Crystal  Symmetry  Functional  Remark  Result
Sr<sub>4</sub>AgZn<sub>3</sub>  Pmm2  DFT-r2SCAN  -  C<sub>abs</sub>/V of a small sphere in water (400–700 nm) 47 μm²/μm³; C<sub>abs</sub>/V of a small sphere in water (700–1350 nm) 5.3 μm²/μm³
Rb<sub>4</sub>Sm<sub>3</sub>NpS<sub>8</sub>  R-3m  r2SCAN+rVV10  -  density of states effective mass for electrons 0.56 mₑ; effective density of states in the conduction band at 300 K 1.1e+19 cm⁻³; E(next same-spin CB) − E(lowest CB) 0.02 eV; energy offset to the CBM of the other spin channel 0.12 eV; hole mass 2.2 mₑ; hole density-of-states effective mass 2.7 mₑ
CdSb<sub>2</sub>  P4<sub>3</sub>2<sub>1</sub>2  r2SCAN+rVV10 shifted to the HSE06 gap  -  zero-frequency electronic refractive index 3.43; optical dielectric constant 11.7; n(589 nm) 4.47; birefringence Δn at long wavelengths 0.071; birefringence (λ = 589 nm) 0.070; photon energy hν at the 1 per micron onset of direct absorption 1.35 eV
Ba<sub>2</sub>In<sub>2</sub>As<sub>3</sub>  C2/m  r2SCAN+rVV10  -  product of resistivity and electron mean free path along the least favourable axis 641 ×10⁻¹⁶ Ω m²
K<sub>3</sub>Y<sub>2</sub>PaS<sub>6</sub>  C2/m  r2SCAN+rVV10  -  calculated electronic band gap 0.00 eV
CsLi<sub>2</sub>TlCl<sub>6</sub>  Cm  r2SCAN+rVV10  -  Cl 3p-band center vs. VBM (occupied states) -1.07 eV
CsNa<sub>2</sub>TlF<sub>6</sub>  R3  r2SCAN + spin-orbit coupling  -  valence-band spin-splitting energy 29 meV; valence-band linear Rashba/Dresselhaus spin-splitting coefficient 0.13 eV Å; spin splitting of the conduction band 0.00 meV
AgNiPdO<sub>4</sub>  Imma  r2SCAN+U  -  second-order elastic constant C<sub>11</sub> 162 GPa; second-order elastic constant C<sub>12</sub> 111 GPa; second-order elastic constant C<sub>13</sub> 125 GPa; second-order elastic constant C<sub>22</sub> 250 GPa; second-order elastic constant C<sub>23</sub> 158 GPa; second-order elastic constant C<sub>33</sub> 188 GPa
SrSbS<sub>3</sub>  Pnma  DFT-r2SCAN  -  Im ε<sub>inter</sub> at ħω = 3 eV 6.0; Im ε<sub>inter</sub> at ħω = 5 eV 11
D03 YMg<sub>3</sub>  -  DFT-r2SCAN  metallic, and in good metals electrons carry most of the heat  electronic part of the thermal conductivity at 300 K derived from the electrical resistivity via the W–F law 54 W/m-K; Pugh ratio (K/G) 1.44; compressional wave velocity 5.47 km/s; transverse speed of sound 3.29 km/s; mean sound speed 3.64 km/s; characteristic Debye temperature Θ 373 K; minimum phonon thermal conductivity 0.80 W/m-K
Zr2RhPt5  Pbam  DFT-r2SCAN  -  Im ε<sub>inter</sub> at ħω = 0.5 eV 12; Im ε<sub>inter</sub> at ħω = 0.75 eV 20; Im ε<sub>inter</sub> at ħω = 1 eV 16; Im ε<sub>inter</sub> at ħω = 1.25 eV 19; Im ε<sub>inter</sub> at ħω = 1.5 eV 29; Im ε<sub>inter</sub> at ħω = 2 eV 27
Sr<sub>11</sub>In<sub>7</sub>  Fm-3m  DFT-r2SCAN  metallic, and in good metals electrons carry most of the heat  Pugh ratio (K/G) 1.54; compressional wave velocity 3.40 km/s; transverse speed of sound 2.00 km/s; mean sound speed 2.22 km/s; characteristic Debye temperature Θ 194 K; minimum phonon thermal conductivity 0.36 W/m-K
Y<sub>3</sub>Ga<sub>12</sub>Al  P4/mmm  DFT-r2SCAN  -  Im ε<sub>inter</sub> at ħω = 0.5 eV 123; Im ε<sub>inter</sub> at ħω = 0.75 eV 78; Im ε<sub>inter</sub> at ħω = 1 eV 90; Im ε<sub>inter</sub> at ħω = 1.25 eV 72; Im ε<sub>inter</sub> at ħω = 1.5 eV 52; Im ε<sub>inter</sub> at ħω = 2 eV 30
Y<sub>2</sub>Cu<sub>3</sub>AlGe<sub>4</sub>  P-4m2  DFT-r2SCAN  -  C<sub>abs</sub>/V of a small sphere in water (400–700 nm) 12 μm²/μm³; C<sub>abs</sub>/V of a small sphere in water (700–1350 nm) 4.8 μm²/μm³
Ca4CmO(BO3)3  Cm  DFT-r2SCAN  -  electron effective mass along a direction 6° from [001] 2.1 mₑ; m<sub>e</sub>*[010] 3.2 mₑ; electron eff. mass (6° off the (100) normal) 3.8 mₑ
YScAg  I4mm  DFT-r2SCAN  -  product of resistivity and electron mean free path along the least favourable axis 47.8 ×10⁻¹⁶ Ω m²; transport spin polarization P<sub>t</sub> -30 %
6H-BaCrO<sub>3</sub>  -  r2SCAN+U  -  logarithmic derivative of the magnetic moment with respect to volume 0.69; bulk modulus under hydrostatic loading 149 GPa
Li2MnGeO4  Pmn21  r2SCAN+U  -  mean Bader atomic volume of lithium 3.0 Å³; mean Bader atomic volume of manganese 12.0 Å³; mean Bader atomic volume of germanium 7.8 Å³; mean Bader atomic volume of oxygen 15.8 Å³
WBe12  I4/mmm  DFT-r2SCAN  -  intraband plasma frequency 4.04 eV; √⟨v_F²⟩ 7.55 ×10⁵ m/s; bulk resistivity × electron mean free path 24.5 ×10⁻¹⁶ Ω m²; minimum plasma frequency 3.53 eV; largest intraband plasma frequency 4.91 eV; electrical resistivity times electron mean free path (ρ·λ) for transport along the best axis 17.4 ×10⁻¹⁶ Ω m²
C<sub>6</sub>H<sub>18</sub>ClN<sub>3</sub>O<sub>7</sub>S  P31c  DFT-HSE06  -  calculated electronic band gap 6.71 eV
Sr<sub>3</sub>S<sub>2</sub>Cl<sub>2</sub>  C2/m  DFT-HSE06  -  calculated electronic band gap 4.27 eV
Mg2PdAl3  R-3m  DFT-r2SCAN  -  intraband plasma frequency 6.06 eV; √⟨v_F²⟩ 8.41 ×10⁵ m/s; bulk resistivity × electron mean free path 12.6 ×10⁻¹⁶ Ω m²; minimum plasma frequency 4.95 eV; largest intraband plasma frequency 6.54 eV; electrical resistivity times electron mean free path (ρ·λ) for transport along the best axis 11.1 ×10⁻¹⁶ Ω m²
TiAu4Zn5  P4/mmm  DFT-r2SCAN  -  Im ε<sub>inter</sub> at ħω = 0.5 eV 105; Im ε<sub>inter</sub> at ħω = 0.75 eV 60; Im ε<sub>inter</sub> at ħω = 1 eV 42; Im ε<sub>inter</sub> at ħω = 1.25 eV 29; Im ε<sub>inter</sub> at ħω = 1.5 eV 20; Im ε<sub>inter</sub> at ħω = 2 eV 17
HfFeGe<sub>2</sub>  P4/nmm  DFT-r2SCAN  -  average Hf Bader charge 1.55 e; average Fe Bader charge 0.16 e; average Ge Bader charge -0.85 e
Ta<sub>2</sub>VSi<sub>6</sub>  C222  DFT-r2SCAN  -  interband ε<sub>2</sub> averaged over 800–2500 nm 17
C<sub>5</sub>H<sub>7</sub>NO  P2<sub>1</sub>/c  DFT-HSE06  -  calculated electronic band gap 4.37 eV
CoGaF<sub>5</sub>  C2/c  r2SCAN+U  -  m<sub>e</sub>* 4.90 mₑ
Ni₃AuN  Cmmm, orthorhombic  DFT-r2SCAN  -  Ni 3d contribution to N(E<sub>F</sub>) in states per eV per Ni atom 0.83; Au 5d contribution to N(E<sub>F</sub>) in states per eV per Au atom 0.11; N 2p contribution to N(E<sub>F</sub>) in states per eV per N atom 0.50
KCdMnCl<sub>6</sub>  C2/c  r2SCAN+U+rVV10 shifted to the HSE06 gap  -  calculated absorption onset energy minus bandgap 0.07 eV; photon energy hν at the 10 per micron onset of direct absorption 3.47 eV; optical absorption coefficient for vertical transitions at a wavelength of 589 nm 2.0 per μm; theoretical maximum power conversion efficiency of a 0.5 μm thick solar cell from direct absorption 14.8 %
Ba<sub>6</sub>RhS<sub>2</sub>I<sub>3</sub>  C2/m  r2SCAN+rVV10  -  minimum barium–rhodium bond distance d<sub>min</sub> 2.99 angstrom; minimum barium–sulfur bond distance d<sub>min</sub> 3.14 angstrom; minimum barium–iodine bond distance d<sub>min</sub> 3.58 angstrom
RbSr2F6  Fmmm  DFT-r2SCAN  -  transport spin polarization P<sub>t</sub> -100 %
Sc<sub>6</sub>SbP<sub>2</sub>S<sub>3</sub>  C2/m  DFT-r2SCAN  -  minimum scandium–sulfur bond distance d<sub>min</sub> 2.57 angstrom; minimum scandium–phosphorus bond distance d<sub>min</sub> 2.60 angstrom; minimum scandium–antimony bond distance d<sub>min</sub> 2.81 angstrom